[r2SCAN+rVV10 on rescaled r2SCAN geometries] trinickel aluminide [Pm-3m, no. 221], one O atom captured by the Ni monovacancy, O with 4 neighboring Ni, incl. vacancy formation, μ_O from H2O with H2 released, μ_Ni from pure Ni (remark: not checked against measurements; run without spin, though r2SCAN would give the crystal moments): solution energy (without zero-point energy) = 2.47 eV, solution energy (with zero-point energy from r2SCAN) = 2.23 eV
[r²SCAN] TiSi2 [Fddd], Mo on Si's site (remark: not checked against measurements): solution energy (against bulk Mo and bulk Si) = 1.65 eV
[PBE0-D3(BJ) on r2SCAN+rVV10 geometries] hydrogenated a-SiCN containing 21 atom % H (Si46N32C26H28 supercell), one H2 molecule, lowest-energy solute site in one amorphous cell, centred 2.15 Å from the nearest atom of the solute-free host, minimum solute–host separation r(H–H) = 2.15 Å (remark: not checked against measurements; the glass is a bond-switching model; for the intact gas, which may also react with the glass): solution energy (from the free gas, negative if bound) = -0.17 eV
[optB86b-vdW on r2SCAN geometries] molybdenum disilicide [I4/mmm, no. 139], gold interstitial (remark: not checked against measurements; may not be converged with the cell's size): solution energy (against bulk Au) = 5.53 eV
[r2SCAN+rVV10 on r2SCAN geometries] Cu atom dissolved interstitially in amorphous CaMgSi2O6, charge state +1, EF at midgap, averaged over the lowest-energy site of each cell (remark: not checked against measurements; a learned potential made the glass): solution energy (against bulk Cu) = 0.90 eV, solution energy (against a free Cu atom) = -3.24 eV
[rev-vdW-DF2 on r2SCAN+rVV10 geometries] a-Zr2Al2O7, one He atom, most favorable site in one cell, center to nearest glass atom 2.18 Å before insertion, shortest contact after insertion 2.32 Å for He–O (remark: not checked against measurements; a learned potential made the glass): solution energy (from the free gas, negative if bound) = 0.53 eV
[PBE0-D3(BJ) on r2SCAN+rVV10 geometries] amorphous SiBCN with 8% H (modelled as Si28B24N54C8H10), one Kr atom, at one cell's lowest site, centred 2.92 Å from the nearest atom of the undisturbed glass, closest contact Kr to H 2.93 Å (remark: not checked against measurements; the glass is a bond-switching model): solution energy (from the free gas, negative if bound) = -0.42 eV
[PBEsol on r2SCAN geometries] Mo atom dissolved interstitially in amorphous Ta2O5, charge state +4, EF at midgap, averaged over the lowest-energy site of each cell (remark: not checked against measurements; a learned potential made the glass): solution energy (against bulk Mo) = -1.05 eV, solution energy (against a free Mo atom) = -8.17 eV
[r²SCAN] tantalum nitride [P-62m, no. 189], hydrogen interstitial, most stable position, H coordination: 4 Ta + 6 N, H source: H2(g) (remark: not checked against measurements): solution energy (without zero-point energy) = 0.88 eV, solution energy (with zero-point energy) = 0.99 eV
[r²SCAN] Ti2CN [I4_1/amd, no. 141], silver-for-carbon substitution, ordered alloy (remark: not checked against measurements): solution energy (against bulk Ag and diamond) = 6.66 eV
[optB86b-vdW on r2SCAN geometries] scandium trialuminide [Pm-3m, no. 221], manganese-for-scandium substitution (remark: not checked against measurements): solution energy (against bulk Mn and bulk Sc) = 2.09 eV
[DD-PBE0 on r2SCAN geometries] an extra Ru atom in amorphous MgSiO3, charge 0, mean over cells' lowest sites (remark: not checked against measurements; a learned potential made the glass; the glass settled further in some cells): solution energy (against a free Ru atom) = -1.14 eV
[r²SCAN] ruthenium [P6_3/mmc, no. 194], B–vacancy complex, B neighboring 8 Ru, incl. vacancy formation, μ_B from B2H6 with H2 as product (remark: not checked against measurements): solution energy (without zero-point energy) = 2.12 eV, solution energy (with zero-point energy) = 1.73 eV
[rev-vdW-DF2 on r2SCAN+rVV10 geometries] a-SiO2, one Xe atom, most favorable site in one cell, center to nearest glass atom 3.63 Å before insertion, shortest contact after insertion 3.64 Å for Xe–O (remark: not checked against measurements; a learned potential made the glass): solution energy (from the free gas, negative if bound) = -0.38 eV
[PBEsol on r2SCAN geometries] W [Pm-3n], Cu on W's site, the lowest of the inequivalent sites (remark: not checked against measurements): solution energy (against bulk Cu) = 1.10 eV
[rev-vdW-DF2 on r2SCAN+rVV10 geometries] amorphous carbon-doped silicon oxide (SiCOH) with a methyl/Si molar ratio of unity (represented by Si22C22O33H66), one HCl molecule, most favorable site in one cell, center to nearest glass atom 2.51 Å before insertion, shortest contact after insertion 1.82 Å for H–O (remark: not checked against measurements; the glass is a bond-switching model): solution energy (from the free gas, negative if bound) = -0.39 eV
[rev-vdW-DF2 on r2SCAN+rVV10 geometries] amorphous silicon oxycarbide with 9% C and no H (modelled as Si42C10O64), one Xe atom, at one cell's lowest site, centred 3.43 Å from the nearest atom of the undisturbed glass, closest contact Xe to O 3.47 Å (remark: not checked against measurements; the glass is a bond-switching model): solution energy (from the free gas, negative if bound) = -0.37 eV
[r²SCAN] tungsten carbide [P-6m2, no. 187], silicon-for-carbon substitution, rich conditions defined by equilibrium with the elemental solids or by vacancy formation energies falling to zero, other intermetallic or compound phases disregarded (remark: not checked against measurements): solution energy (W-rich, Si from bulk Si) = 3.20 eV, solution energy (C-rich, Si from bulk Si) = 3.66 eV
[rev-vdW-DF2 on r2SCAN+rVV10 geometries] hydrogenated a-SiCN containing 39 atom % H (Si36N22C28H54 supercell), one NO molecule, most favorable site in one cell, center to nearest glass atom 2.31 Å before insertion, shortest contact after insertion 2.27 Å for N–H (remark: not checked against measurements; the glass is a bond-switching model; the search can miss sites where the gas takes an electron or reacts): solution energy (from the free gas, negative if bound) = -0.24 eV
[r2SCAN+rVV10 on rescaled r2SCAN geometries] ruthenium monosilicide [Pm-3m, no. 221], fluorine interstitial, ground-state site, F neighbors: 1 Si, host Si off-lattice, F source: HF, by-product: H2 (remark: not checked against measurements): solution energy (without zero-point energy) = 5.15 eV, solution energy (with zero-point energy from r2SCAN) = 5.12 eV
[PBEsol on r2SCAN geometries] nickel monoaluminide [Pm-3m, no. 221], tantalum-for-nickel substitution (remark: not checked against measurements): solution energy (against bulk Ta and bulk Ni) = 2.97 eV
[PBEsol on rescaled r2SCAN geometries] titanium nitride [Fm-3m, no. 225], one F atom captured by the N monovacancy, F adjacent to 6 Ti and 12 N, including the cost of creating the vacancy, HF as F source with H2 as by-product, elemental reservoir for the removed N (remark: not checked against measurements): solution energy (without zero-point energy) = 2.67 eV, solution energy (with zero-point energy from r2SCAN) = 2.60 eV
[RPBE on rescaled r2SCAN geometries] Ru2Al3 [I4/mmm, no. 139], one N atom captured by the Ru monovacancy, N coordinated by 5 Al, vacancy formation energy included, N referenced to N2 gas and removed Ru to elemental Ru (remark: not checked against measurements): solution energy (without zero-point energy) = 2.11 eV, solution energy (with zero-point energy from r2SCAN) = 2.14 eV
[r²SCAN] an extra Cd atom in organosilicate glass (SiCOH) with two methyl groups to three Si, charge +2, Fermi level at mid-gap, mean over cells' lowest sites (remark: not checked against measurements; the glass is a bond-switching model): solution energy (against bulk Cd) = 3.52 eV, solution energy (against a free Cd atom) = 2.45 eV
[r2SCAN+rVV10 on r2SCAN geometries] added indium atom in sp²-hybridized amorphous BN, charge state +3, EF at midgap, averaged over the lowest-energy site of each cell (remark: not checked against measurements; the glass is a bond-switching model; the glass settled further in some cells; charge or spin leaves the guest in some cells; an electronic state is unsure): solution energy (against bulk In) = 4.41 eV, solution energy (against a free In atom) = 1.77 eV
[r2SCAN+rVV10] OSG (SiCOH) with two methyl groups per three Si atoms (modeled as Si27C18O45H54), one H2 molecule, lowest-energy solute site in one amorphous cell, centred 2.83 Å from the nearest atom of the solute-free host, minimum solute–host separation r(H–H) = 2.81 Å (remark: not checked against measurements; the glass is a bond-switching model): solution energy (from the free gas, negative if bound) = -0.14 eV, zero-point correction to the solution energy = 0.05 eV
[r2SCAN+rVV10 on r2SCAN geometries] interstitial Mg in PSG, P/Si = 0.125, charge state +2, EF at midgap, averaged over the lowest-energy site of each cell (remark: not checked against measurements; the glass is a bond-switching model): solution energy (against bulk Mg) = -0.75 eV, solution energy (against a free Mg atom) = -2.56 eV
[r²SCAN] titanium diboride [P6/mmm, no. 191], aluminum-for-titanium substitution (remark: not checked against measurements; may not be converged with the cell's size): solution energy (against bulk Al and bulk Ti) = 3.44 eV
[optB86b-vdW on r2SCAN geometries] dimolybdenum nitride [I4_1/amd, no. 141], tantalum-for-molybdenum substitution (remark: not checked against measurements; the host's order may not be its lowest; the perfect host can distort, which makes this less sure): solution energy (against bulk Ta and bulk Mo) = -1.07 eV
[r2SCAN+rVV10 on r2SCAN geometries] extra barium atom in fluorosilicate glass (SiOF) with F content of 7%, charge state +2, EF at midgap, averaged over the lowest-energy site of each cell (remark: not checked against measurements; the glass is a bond-switching model): solution energy (against bulk Ba) = -3.15 eV, solution energy (against a free Ba atom) = -5.35 eV
[RPBE on rescaled r2SCAN geometries] ruthenium dioxide [P4_2/mnm, no. 136], one H atom captured by the Ru monovacancy, H coordinated by 1 O, vacancy formation energy included, H referenced to H2 gas and removed Ru to elemental Ru (remark: not checked against measurements; run without spin, though r2SCAN would give the crystal moments): solution energy (without zero-point energy) = 1.25 eV
[r²SCAN] niobium nitride [P-6m2, no. 187], copper-for-nitrogen substitution (remark: not checked against measurements): solution energy (against bulk Cu and N2) = 8.42 eV